[r2SCAN] InGaZnO₄ (amorphous, low density, 5.53 g/cm³), O atom (bonded to 1 In, 2 Ga and 1 Zn; 3.50 Å from the defect) at interstitial H (charge -1; as H on metal; nearest metals In at 1.9 Å, In at 2.0 Å, Zn at 2.2 Å, Ga at 3.2 Å and Zn at 3.3 Å) (remark: not checked against measurements; a learned potential made the glass; usually not the lowest form at this charge; without the cell's charged background, about 0.2 eV higher per unit of positive charge; with the core hole its sign may differ): O 1s XPS binding energy shift (initial-state approximation) referenced to the mean of all O sites in the defect-free film = 0.72 eV, O 1s binding energy shift without final-state effects, relative to the same atom in the absence of the defect = -0.03 eV